DFT results

At the r2SCAN meta-GGA level, AuPb3 intermetallic (space group I-42m, No. 121) shows a root mean square Fermi velocity of 5.93 10⁵ m/s.

According to r2SCAN meta-GGA, Sc2SiSe (space group Cmcm, No. 63) has a root mean square Fermi velocity of 3.86 10⁵ m/s, a plasma frequency along the a axis of 2.91 eV, a b-axis plasma frequency of 2.09 eV and a plasma frequency ωp along c of 3.75 eV.

According to r2SCAN meta-GGA, Ti4C3N (space group R-3m) has a root mean square Fermi velocity of 6.71 10⁵ m/s, a plasma frequency along the a axis of 4.88 eV, a b-axis plasma frequency of 4.88 eV and a plasma frequency ωp along c of 3.55 eV.

At the r2SCAN meta-GGA level, Ti3Ag2 intermetallic (space group I4/mmm, No. 139) shows a root mean square Fermi velocity of 2.17 10⁵ m/s, a plasma frequency along the a axis of 2.47 eV, a b-axis plasma frequency of 2.47 eV and a plasma frequency ωp along c of 1.90 eV.